alpha-Li3AlH6 by DFT-PBEsol => calculated Eg^dir 3.677 eV
tetragonal WMoO6 (tungsten molybdenum oxide) in P4cc, pressure: 7.5 GPa by DFT-PBEsol => relative volume change -7.641 %
zinc blende SiGe, shear strain of +5.4% between the [110] and [001] directions by GFN1-xTB (tight binding) => strain energy 10.31 meV atom⁻¹, σ_shear 2.608 GPa
orthorhombic Ge2N2O in Cmc21 by PBE+D3 => orientationally averaged effective hole mass (harmonic average) 1.519 mₑ